Calculated properties

W-V compound W2V3 (Fmmm, orthorhombic), on the lattice of Ta2V3 by MACE-MPA-0 (machine-learned potential) → lowest optical phonon at the zone centre (negative if imaginary) 91.48 cm⁻¹
Cs3F2Cl (P-3m1, trigonal) by DFT-HSE06 → calculated band gap 6.28 eV
lanthanum indium bismuth telluride (LaIn2BiTe4) (P2/m, monoclinic) by DFT-HSE06 → calculated band gap 0.00 eV
Ru-Au compound RuAu (P-3m1, trigonal) by PET-OMAD-S (machine-learned potential) → bulk modulus 212 GPa
beryllium mercury zinc telluride (Be2Hg2Zn3Te7) (R3m, rhombohedral) by DFT-HSE06 → calculated band gap 1.40 eV
rock-salt ZnO, +1.5% uniaxial strain along [001] by PET-OMat-S+D3(BJ) (machine-learned potential) → mean lattice thermal conductivity at 300 K 7.248 W/(m K), lattice thermal conductivity across the c axis at 300 K 7.679 W/(m K), lattice thermal conductivity along the c axis at 300 K 6.387 W/(m K), mean lattice thermal conductivity at 300 K with a single isotope of each element 7.325 W/(m K) [measured: unstrained ZnO (P63mc): thermal conductivity 54 W/(m K) (single crystal, along c, 300 K); unstrained ZnO (wurtzite, P63mc): thermal conductivity 0.54 W/(cm K), or 54 W/(m K) (approximate value), thermal conductivity 60 W/(m K) (in the basal plane)]
ordered InSe0.75S0.25 (R3m, rhombohedral), -1% biaxial strain in the (0001) plane by rVV10 → energy relative to the unstrained cell 1.362 meV/atom, mean in-plane stress, positive in tension -0.747 GPa
Ag2In3Al3 (R32) by DFT-HSE06 (remark: doubtful: it relaxed to a cell whose proportions differ from the given one's by over 8%) → calculated band gap 0.00 eV
Mg2Zn2S3Te (Amm2, orthorhombic) by DFT-r2SCAN → mean electron effective mass 0.22 electron masses
TiMnRhSi (F-43m) by DFT (LDA) (remark: doubtful: the gap is so narrow that the bands may be inverted) → mean electron effective mass 0.56 electron masses
silver scandium iodide (AgScI4) (I-4, tetragonal), at 3 GPa by DFT-PBEsol → volume 33.0 Å³ per atom
RbPt2Se3 (R-3m) by WC → calculated smallest direct gap 0.982 eV